Simulation summary

crystal; symmetry; observed; method; result
GeSbPSe; R3m, No. 160; -; r2SCAN+rVV10; "density 5.28 g/cm³; energy above competing phases 51 meV/atom; cohesive energy 3.36 eV/atom; states at Fermi level 0.10 per eV per atom"
Al4Cu3Si4; Ibam, No. 72; -; PBEsol; "density 4.31 g/cm³; energy above competing phases 118 meV/atom; states at Fermi level 0.31 per eV per atom"
FeSeS; P2_1/c, No. 14; -; r2SCAN+rVV10; "density 6.24 g/cm³; energy above competing phases 16 meV/atom; cohesive energy 4.01 eV/atom"
Zn5(NH3)2(NO3)2(OH)8; C2/m; -; r2SCAN+rVV10; "density 3.02 g/cm³; energy above competing phases 112 meV/atom; cohesive energy 3.69 eV/atom"
HfSiTe; P4/nmm; density 8.47 g/cm³ (calculated from lattice parameters); r2SCAN+rVV10; "density 8.35 g/cm³; energy above competing phases -23 meV/atom; cohesive energy 5.48 eV/atom; states at Fermi level 0.21 per eV per atom"
TeSe2; C2; -; r2SCAN+rVV10; "density 5.48 g/cm³; energy above competing phases -5 meV/atom; cohesive energy 2.65 eV/atom"
SnCdHgS4; Imma, No. 74; -; r2SCAN+rVV10; "density 5.74 g/cm³; energy above competing phases 31 meV/atom; cohesive energy 3.04 eV/atom"
ZrHf2B4N; R-3m, No. 166; -; r2SCAN; "density 10.00 g/cm³; energy above competing phases 45 meV/atom; cohesive energy 7.26 eV/atom; states at Fermi level 0.18 per eV per atom"